Calculated properties

| Compound | Space group | Case | Theory | Result |
|---|---|---|---|---|
| C3H6CrN2O6 | P21/m | -0.75% biaxial strain in the (001) plane | rVV10 | strain energy 0.126 meV per atom; ⟨σ∥⟩ (tension positive) -0.250 GPa |
| Ir3AgCu4 | Cm | -1% biaxial strain in the (001) plane | PET-OMAD-S (machine-learned potential) | strain energy 2.934 meV per atom; ⟨σ∥⟩ (tension positive) -3.671 GPa |
| Ag2GeS2Te | Imm2 | +1.5% shear strain between [001] and [100] | PBEsol | strain energy 0.325 meV per atom; σ_shear 0.283 GPa |
| FePt6Ni | P4/mmm | +4.5% biaxial strain in the (001) plane, other dimensions held | MACE-MPA-0 (machine-learned potential) | strain energy 83.01 meV per atom; ⟨σ∥⟩ (tension positive) 17.60 GPa |
| In5As3S3 | Pmm2 | +2.4% biaxial strain in the (010) plane | PBEsol | strain energy 7.006 meV per atom; ⟨σ∥⟩ (tension positive) 1.739 GPa |
| In4GaAlN6 | P3 | +1.5% shear strain between [11-20] and [1-100] | PBEsol | strain energy 0.660 meV per atom; σ_shear 1.017 GPa |
| WGeO4 | Pnna | +1% biaxial strain in the (001) plane | r2SCAN | strain energy 1.281 meV per atom; ⟨σ∥⟩ (tension positive) 1.850 GPa |
| ordered Ta1.5Nb0.5O5 | Cm | -0.8% biaxial strain in the (001) plane | r2SCAN | strain energy 3.060 meV per atom; ⟨σ∥⟩ (tension positive) -4.055 GPa |